[r²SCAN+rVV10] MgHF in Pmn2_1, (010) facet: IP = 6.85 eV
[r²SCAN+rVV10] Li3TeI in P-3m1, (0001) surface: IP = 4.30 eV
[r²SCAN+rVV10] Be2(BO3)(OH) in P2_1, (001) facet: IP = 7.11 eV
[r²SCAN+rVV10] LaBSe3 in Pna2_1, (100) facet: IP = 5.46 eV
[r²SCAN+rVV10] NbOCl2 in C2, (100) surface: IP = 6.28 eV
[DFT-r2SCAN] AcSi2P2N7 in Pmn2_1, (010) facet: IP = 5.34 eV
[DFT-r2SCAN] GaTe in P6_3/mmc, (0001) facet: IP = 5.21 eV; vs experiment: GaTe (C2/m): ionisation energy 4.95 eV
[r²SCAN+rVV10] BaMg2Sb2 in P-3m1, (01-11) facet: IP = 3.93 eV
[vdW-DF3-opt2] Cs2NaBiCl6 in Fm-3m, (110) surface: IP = 6.64 eV
[r²SCAN+rVV10] Rb2Si5O11 in C2, (001) facet: IP = 5.60 eV
[r²SCAN+rVV10] ThNH in P4_2/mmc, (102) facet: IP = 4.37 eV
[r²SCAN+rVV10] CeNH in R-3m, (0001) facet: IP = 4.80 eV